Computed values

Calculations on tetragonal GaIn4I5 (I4/m) with r²SCAN+rVV10 yield a calculated least direct gap with spin-orbit coupling of 1.23 eV. With r²SCAN+rVV10, we obtain for Rb2Tl3NpS6 (C2/m) a calculated least direct gap with spin-orbit coupling of 0.60 eV. With r2SCAN meta-GGA, we obtain for Y3Au3Sb4 (I-43d) a calculated least direct gap with spin-orbit coupling of 0.78 eV. Calculations on rhombohedral Ga2TlNaCl8 (R-3) with r²SCAN+rVV10 yield a calculated least direct gap with spin-orbit coupling of 5.11 eV.